Ruddlesden-Popper K<sub>3</sub>Zn<sub>2</sub>F<sub>7</sub> by r2SCAN+rVV10 -> net spin moment 0.00 μB per atom